FeIn [P4/mmm, #123] by GGA-PBEsol (remark: without LO-TO splitting) → highest Γ-point phonon frequency 215 1/cm
HfPdCu [I4mm, #107] by optPBE-vdW → formation energy -0.5 eV atom⁻¹
Ge2N2O [Cmc2_1, #36], +2% uniaxial strain along [010] by revPBE0 → calculated band gap E_g 5.2 eV
ScTiAu4Al2 [P4/mmm] by HSE (remark: without LO-TO splitting) → highest Γ-point phonon frequency 279 1/cm
Ga2Al2N3P [Cm] by HSE → calculated band gap E_g 0.6 eV
SnSiGe2 [Fmm2], +3% biaxial strain in the (010) plane by HSE → calculated band gap E_g 0.0 eV
NiPtAl2 [P4/mmm], -0.8% uniaxial strain along [001] by rVV10 → average DOS within approximately ±0.2 eV of the Fermi level 0.427 states/eV per atom, avg. Fermi velocity v_F 6.567 10⁵ m/s, strain energy per atom 0.216 meV per atom, tension-positive uniaxial stress -0.557 GPa
SrCO3 [R3m, #160], -2.25% biaxial strain in the (11-20) plane by mBJ → calculated min. direct gap 7.157 eV
Ni2PdS4 [Cmmm, #65], at 3 GPa by GGA-PBEsol → lowest q = 0 optical phonon frequency ν_opt (minus sign if imaginary) 80.43 1/cm
Sr3Sc2O5Te [P4/mmm, #123] by r²SCAN+D3(BJ)-ATM → mean atomic volume 17 A^3/atom
GaAl3N4 [C2/m, #12], at 12 GPa by HSE06+BSE → BSE refractive index at 589 nm 2.350
Y3As2Bi [P-3m1], +1.6% biaxial strain in the (0001) plane by r²SCAN → mean atomic volume 27 A^3/atom
InAl3N4 [Amm2, #38], -1.6% uniaxial strain along [100] by r²SCAN → lattice constant a 3.141 angstrom, b-axis lattice constant 6.411 angstrom, c 9.161 angstrom, density 4.533 g cm⁻³, ⟨d_NN⟩ 1.912 angstrom, smallest first-neighbour distance of aluminum 1.850 angstrom
In4SiO8 [C2/m, #12] by MACE-MPA-0 (machine-learned potential) (remark: without LO-TO splitting) → highest Γ-point phonon frequency 847 1/cm
NaSbS3 [Cmc2_1, #36] by r²SCAN+D3(BJ) (remark: doubtful: it relaxed to a cell whose proportions differ from the given one's by over 8%; without LO-TO splitting) → highest Γ-point phonon frequency 382 1/cm
Y4NS3 [Cmmm, #65] by MS-B86bl → formation energy -1.9 eV atom⁻¹
AgMgSbO4 [I-4, #82] by GGA-PBEsol → effective mass of electrons 0.36 m₀
LuOBr [P4/nmm, #129] by WC (remark: doubtful: it includes the strain energy of another functional's geometry) → formation energy -3.0 eV atom⁻¹
Ag2CuZn [P4mm, #99] by PET-MAD-S 1.6 (machine-learned potential) → B_0 96 GPa
Zn6SSe2Te3 [Pm] by r²SCAN → total (electronic + ionic) dielectric constant 10
HfZr2S2Se4 [P3m1, #156], +0.75% biaxial strain in the (0001) plane by HSE06+D3(BJ) → calculated min. direct gap 1.646 eV, strain energy per atom 1.260 meV per atom, average in-plane normal stress (+ tensile, − compressive) 1.161 GPa
Tl2PBi [I-42d] by r²SCAN → formation energy 0.2 eV atom⁻¹
Ba2Y2Ag2SeS5 [Cm, #8] by r²SCAN → density 4.972 g cm⁻³, ⟨d_NN⟩ 2.764 angstrom, lattice constant a 17.58 angstrom, b-axis lattice constant 4.091 angstrom, c 8.656 angstrom, conventional unit cell angle β 103.2 °
HfAg5 [P4/mmm] by GGA-PBEsol → mean atomic volume 17 A^3/atom
Mo2CrMn3 [R-3m, #166] by MACE-MPA-0 (machine-learned potential) → mean atomic volume 13 A^3/atom
B2Se2ClF [Amm2, #38] by MGGAC → harmonic mean of the directional hole effective masses 0.929 m₀
SrGaSi [P-6m2, #187] by WC → (ρλ)_ab 15.63 10⁻¹⁶ Ω m², bulk resistivity × MFP, c direction 32.97 10⁻¹⁶ Ω m²
In2GaAlAs4 [Cm, #8], on the lattice of In2GaAlSb4 by PET-OMAD-S (machine-learned potential) (remark: without LO-TO splitting) → highest Γ-point phonon frequency 262 1/cm
Cs4Cu2AuAg [Pmm2, #25] by r²SCAN+SOC (remark: doubtful: it includes the strain energy of another functional's geometry) → ΔH_mix relative to Cs4Au3Ag (Pmm2) and Cs4Cu3Ag (Pmm2) -16.15 meV per atom
Na3Ag2AuF6 [C2/m, #12], +1.6% biaxial strain in the (001) plane, other dimensions held by SevenNet-0 (machine-learned potential) → strain energy per atom 1.175 meV per atom, average in-plane normal stress (+ tensile, − compressive) 0.690 GPa
NiV [Pm-3m, #221] by r²SCAN+rVV10 → formation energy 0.0 eV atom⁻¹
Ru2AgGa4 [I4/mmm, #139] by GGA-PBEsol → lowest q = 0 optical phonon frequency ν_opt (minus sign if imaginary) 32.43 1/cm